Calculated properties

According to r2SCAN+rVV10, a free-standing (001) slab of tetragonal (P42/nmc) Hf0.5Zr0.5O2 with 8 cation layers (indexed on a 3.6 × 3.6 × 5.2 Å cell, Hf and Zr in alternate planes, with 2 × (O replaced by 2 F) on each face per 26 Å² cell) (remark: not checked against measurements; it may have no barrier to the lower form; only metastable) has a relative change in interlayer spacing from the bulk value for cation layers 7 and 8 (layer 1 at the face with the higher vacuum level) of 7.5 %.